Cu₂HgSnTeS₃ [I4̄2m, tetragonal], random alloy by r²SCAN+rVV10 => alloy mixing energy E_mix 26.9 meV per atom, alloy interaction parameter 0.287 eV per shared site, density ρ 6.05 g/cm^3, volume in excess of the Vegard's law prediction -0.1 %
LuV0.25Ni0.75O3 [Pnma], random alloy by r²SCAN+U => alloy mixing energy E_mix -79.3 meV per atom, alloy interaction parameter -2.114 eV per shared site, net magnetic spin moment μ_spin 0.25 μB/atom, density ρ 8.74 g/cm^3, volume in excess of the Vegard's law prediction 1.7 %